Computed values

Formula, Space group, Method, Nearest neighbours (Pt–Al) [Å], Nearest neighbours (Al–Al) [Å], Nearest neighbours (Y–Al) [Å]
YPtAl5, P4/mmm, DFT (r2SCAN), 2.56, 2.76, 2.98